Density: calculated and measured

### Pu5Ir3 (I4/mcm)
| source | value | notes |
|---|---|---|
| r²SCAN | 16.64 g/cm³ | calculated |
| experiment | 16.64 g/cm³ | W5Si3 type, approximately stoichiometric |
| experiment | 17.18 g/cm³ | W5Si3 type, X-ray density |

### USnTe (P4/nmm)
| source | value | notes |
|---|---|---|
| r2SCAN+rVV10 | 9.47 g/cm³ | calculated |
| GGA-PBEsol | 10.32 g/cm³ | calculated |
| experiment | 9.7 g/cm³ | tetragonal, calculated from X-ray cell |

### Rb3Mn2Cl7 (I4/mmm)
| source | value | notes |
|---|---|---|
| r2SCAN+rVV10 | 3.15 g/cm³ | calculated |
| r2SCAN+U | 3.02 g/cm³ | calculated |
| GGA-PBE | 2.99 g/cm³ | calculated |
| r2SCAN+U+rVV10 | 3.1 g/cm³ | calculated |
| experiment | 3.04 g/cm³ | Sr3Ti2O7 type, pycnometry |

### SrSi2 (P4132)
| source | value | notes |
|---|---|---|
| GGA-PBEsol | 3.484 g/cm³ | calculated |
| GGA-PBE | 3.389 g/cm³ | calculated |
| r²SCAN | 3.416 g/cm³ | calculated |
| experiment | 3.35 g/cm³ | cubic |
| experiment | 3.401 g/cm³ | X-ray |
| experiment | 3.45 g/cm³ | cubic, about 1.5 wt% Ca impurity, X-ray density |

### M-Nb2O5 (I4/mmm)
| source | value | notes |
|---|---|---|
| HSE | 4.486 g/cm³ | calculated |
| r2SCAN+rVV10 | 4.47 g/cm³ | calculated |
| r²SCAN | 4.44 g/cm³ | calculated |
| experiment | 4.4 g/cm³ | M, X-ray density |

### paramontroseite VO2 (Pnma)
| source | value | notes |
|---|---|---|
| r²SCAN | 4.353 g/cm³ | calculated |
| GGA-PBE | 4.21 g/cm³ | calculated |
| r2SCAN+U | 4.27 g/cm³ | calculated |
| HSE | 4.3 g/cm³ | calculated |
| experiment | 4 g/cm³ | paramontroseite, orthorhombic |

### YBeSiO4(OH) (P21/c)
| source | value | notes |
|---|---|---|
| r²SCAN | 3.87 g/cm³ | calculated |
| experiment | 3.88 g/cm³ | hingganite |

### moctezumite (PbUTe2O8)
| source | value | notes |
|---|---|---|
| r2SCAN+rVV10 | 7.45 g/cm³ | calculated |
| experiment | 7.256 g/cm³ | moctezumite, calculated from X-ray cell |
| experiment | 7.25 g/cm³ | moctezumite, X-ray |

### SbBr3 (P212121)
| source | value | notes |
|---|---|---|
| r2SCAN+rVV10 | 4.48 g/cm³ | calculated |
| r2SCAN+D3 | 4.38 g/cm³ | calculated |
| experiment | 4.36 g/cm³ | alpha, calculated from X-ray cell |

### Na2ZnSi2O6 (Fdd2)
| source | value | notes |
|---|---|---|
| HSE | 3.06 g/cm³ | calculated |
| r²SCAN | 3.11 g/cm³ | calculated |
| GGA-PBE | 2.968 g/cm³ | calculated |
| experiment | 3.1 g/cm³ | zinc chkalovite |

### FeCr2Se4 (C2/m)
| source | value | notes |
|---|---|---|
| r²SCAN | 5.81 g/cm³ | calculated |
| GGA-PBEsol | 6.7 g/cm³ | calculated |
| r2SCAN+rVV10 | 5.92 g/cm³ | calculated |
| experiment | 5.71 g/cm³ | monoclinic, NiAs-related, X-ray |

### α-FeSO4 (Cmcm)
| source | value | notes |
|---|---|---|
| r2SCAN+U+rVV10 | 3.69 g/cm³ | calculated |
| HSE | 3.56 g/cm³ | calculated |
| r2SCAN+U | 3.61 g/cm³ | calculated |
| GGA-PBE | 3.47 g/cm³ | calculated |
| r²SCAN | 3.65 g/cm³ | calculated |
| experiment | 3.65 g/cm³ | α, CrVO4 type, powder, X-ray density |